First-principles data

r2SCAN+D3(BJ) gives Ca₂Mg₂Au₄AlGa [C222] a DOS near E_F (about ±0.4 eV) of 0.430 states/eV per atom. DFT-r2SCAN gives PdCuGa₂ [P4/mmm] a softest optical mode frequency at q = 0 (negative if unstable) of 77.22 cm⁻¹. DFT-r2SCAN gives Ba4SrO5 [I4/m] (+3.38% shear strain between [110] and [001]) (remark: without LO-TO splitting) a highest Γ-point phonon frequency of 309 cm⁻¹. PET-OMat-S+D3(BJ) (machine-learned potential) predicts that Sb₂O₃ [P2₁/c] (-2.4% biaxial strain in the (010) plane) has an E_strain of 6.426 meV atom⁻¹ and an avg. in-plane stress (+ = tension) of -2.687 GPa. r2SCAN+SOC predicts that Ti₅NbRh₂ [P4̄m2] has a theoretical electronic band gap of 0.00 eV. DFT-HSE06 predicts that Sn₃PtO₈ [Immm] (remark: doubtful: it includes the strain energy of another functional's geometry) has a mixing energy relative to PtO₂ and SnO₂ in the Pnnm structure of 5.391 meV atom⁻¹. DFT-r2SCAN predicts that Sc₂Zn [Cmcm] has an a of 3.385 angstrom, a lattice parameter b of 15.12 angstrom, a cell parameter along the c axis of 4.799 angstrom, a theoretical density of 4.199 g/cm3 and a mean nearest-neighbour (NN) spacing of 2.851 angstrom. PET-MAD-S 1.6 (machine-learned potential) gives B5AlP4As2 [P3m1] a cell volume per atom of 13.6 Å³/atom. DFT-PBEsol gives stannite Cu₂CdGeS₄ a Θ_D (elastic) of 309.5 K. SCAN predicts that Al₅As₃Sb₂ [Imm2] (+3% biaxial strain in the (001) plane) has a theoretical electronic band gap of 1.03 eV. EAM (force field) predicts that AgCu8 [I4/mmm] (+0.8% biaxial strain in the (001) plane) has a cell volume per atom of 12.5 Å³/atom. DFT (LDA) predicts that HfNbCAl [P6₃mc] has a formation energy per atom of -0.68 eV atom⁻¹. DFT-PBEsol gives In₄AlN₅ [I4̄m2] a formation energy per atom of -0.24 eV atom⁻¹. DFT-HSE06 predicts that BaCaAg4Si4 [Cmmm] has a cell volume per atom of 20.6 Å³/atom. DFT-PBEsol gives SrZnW₂O₈ [I4̄] a cell volume per atom of 12.5 Å³/atom. In experiments on YScO3 (phase not stated), the band gap is 5.8 eV (film, co-sputtered on Ge). DFT-HSE06 predicts that YScO₃ [Imma] (at 15 GPa) has a theoretical electronic band gap of 5.53 eV.